Simulation summary

DFT-r2SCAN run on cubic V-W-Mo compound VWMo2 (Fm-3m, no. 225) finished: phonon cutoff energy = 36 meV
DFT-r2SCAN run on rhombohedral Y-Ni-Al compound YNi3Al9 (R32, no. 155) finished: phonon cutoff energy = 53 meV
PBEsol + spin-orbit coupling run on cubic Ta-Cr compound TaCr2 (Fd-3m, no. 227) finished: phonon cutoff energy = 52 meV
PBEsol + spin-orbit coupling run on LiCaPb (P-6m2) finished: phonon cutoff energy = 44 meV
DFT-r2SCAN run on cubic La-Pd-Zn compound La6Pd13Zn4 (Im-3m, no. 229) finished: phonon cutoff energy = 24 meV
DFT-r2SCAN run on hexagonal Ba-Pt-Cu compound BaPt3Cu2 (P6/mmm, no. 191) finished: phonon cutoff energy = 31 meV
PBEsol + spin-orbit coupling run on TaRu3 (I4/mmm) finished: phonon cutoff energy = 29 meV
DFT-r2SCAN run on rhombohedral Ca-Pd compound Ca3Pd2 (R-3, no. 148) finished: phonon cutoff energy = 27 meV
DFT-r2SCAN run on hexagonal niobium diboride finished: phonon cutoff energy = 100 meV
DFT-r2SCAN run on tetragonal Ti-Ag compound Ti2Ag (I4/mmm, no. 139) finished: phonon cutoff energy = 37 meV
DFT-r2SCAN run on YbCuSb (P63/mmc) finished: phonon cutoff energy = 26 meV
DFT-r2SCAN run on tetragonal YCu2Si2 (yttrium copper silicide) (I4/mmm, no. 139) finished: phonon cutoff energy = 56 meV